- AlZn₂Cu₅ (100) in I4/mmm, 7.4 Å thick film: HSE12s (remark: doubtful: it includes the strain energy of another functional's geometry) surface energy 1.3 J m-2